DFT results

With DFT (r2SCAN), we obtain for nickel digermanide(100) (space group Cmce) (terminated by half a layer of Ni, with 2 Ge beneath) an average surface energy of the two slab faces of 1.13 J m⁻² and a directionally averaged mean tensile surface stress f of 1.1 N/m.
Calculations on a Si-site vacancy in B₁₂MgSi₂ (space group Pnma) (site 4c at 0.08 0.25 0.87) with r2SCAN with HSE06 band edges yield a trap level Et − Ev (2+/0) of 0.65 eV, a trap depth Ec − Et (2+/0) of 1.99 eV, an acceptor ionization energy (0/−) of 1.22 eV, a trap depth Ec − Et (0/−) of 1.42 eV, a trap level Et − Ev (−/2−) of 1.90 eV and a trap depth Ec − Et (−/2−) of 0.74 eV.
Calculations on a neutral Al-site vacancy in orthorhombic Al₆Mn (site 8f at 0 0.36 0.1, Al-rich) with DFT (r2SCAN) yield a defect formation energy (no ionic relaxation) of 1.16 eV and a change in net magnetic moment of 0.4 μ_B.
With r2SCAN+rVV10 with HSE06 band edges, we obtain for a Li-on-Sc antisite in cesium lithium scandium chloride (Cs₂LiScCl₆) (space group R3̄m) (site 3a at 0 0 0) (remark: further charges may be stable) a number of unpaired electrons in the 0 charge state of 0.00, a number of unpaired electrons in the -1 charge state of 1 and a number of unpaired electrons in the -2 charge state of 0.00.
With r2SCAN with HSE06 band edges, we obtain for O at the F position in rutile zinc fluoride (in the growth that favours it most) (remark: further charges may be stable) a defect formation energy E^f for a mid-gap Fermi level of 1.64 eV.
With r2SCAN+rVV10, we obtain for the (011) surface of Na3GeTe3 (space group P21/c) (ending in Na over Na) an isotropic surface stress f (tensile positive) of 0.1 N/m.
With DFT (r2SCAN), we obtain for a (101̄0) slab of scandium selenide (Sc₈Se) (space group P6̄2m) (terminated by half a layer of Sc₂Se, with Sc beneath) a Δz of surface Sc (positive away from the slab center) of -0.09 angstrom and a Δz of surface Se (positive away from the slab center) of -0.24 angstrom.
Calculations on intermetallic LaIn₂(011) (space group Imma) (La-terminated, with In beneath) with DFT (r2SCAN) yield a Δz of surface La (positive away from the slab center) of -0.13 angstrom.
Calculations on an O interstitial in lutetium pyrosilicate (space group C2/m) (in the growth that favours it most) with r2SCAN with HSE06 band edges (remark: further charges may be stable) yield a defect formation energy at the valence band maximum (q = +2) of 1.23 eV, a defect formation energy at the valence band maximum (q = +1) of 1.57 eV, a defect formation energy at the valence band maximum (q = 0) of 2.76 eV, a defect formation energy at the valence band maximum (q = -1) of 5.41 eV and a defect formation energy at the valence band maximum (q = -2) of 7.97 eV.
With DFT (r2SCAN), we obtain for the random-alloy phase of AgₓCu₁₋ₓGaO₂ (x = 0.733) (space group R3̄m) a mean first-shell distance R for Ag–O pairs of 2.08 angstrom and a mean first-shell distance R for Cu–O pairs of 1.91 angstrom.
With r2SCAN+rVV10, we obtain for cesium tetrachloroaurate(111) (space group C2/c) (Cl-terminated, with Cl, Cl, Cl and Cs beneath) an isotropic surface stress f (tensile positive) of 0.2 N/m.
In experiments on NaSbF4 (P21/c), the density is 3.83 g/cm³. Calculations on sodium tetrafluoroantimonate (space group P2₁/c) with r2SCAN+rVV10 yield an E above hull of 0.0 meV/atom, an E_coh per atom of 3.96 eV/atom, a theoretical density of 4.17 g cm⁻³ and a formation energy E_f calculated with spin–orbit coupling (SOC) of -2.710 eV/atom.
With hybrid DFT (HSE06), we obtain for the (20-1) surface of Sn2GeF8 (space group C2/m) (ending in F over F and 2 F, from the bulk band edges) an ionization energy of 7.91 eV.
With DFT (r2SCAN), we obtain for strontium phosphide (SrP₃) (space group C2/m) an enthalpy of formation of -0.78 eV/atom.
Calculations on a (010) slab of yttrium chromium sulfide (YCrS₃) (space group Pnma) (terminated by half a layer of Cr, with S beneath) with DFT (r2SCAN) yield a sphere-integrated magnetic moment of the topmost chromium atoms of 2.56 μ_B.
With r2SCAN+rVV10 with HSE06 band edges, we obtain for an O interstitial in bismuth oxyselenide (space group C2/c) a no-phonon line energy for hole trapping by the defect in charge state +1 of 0.87 eV and a lattice relaxation energy for hole capture by the +1 charge state of 0.82 eV.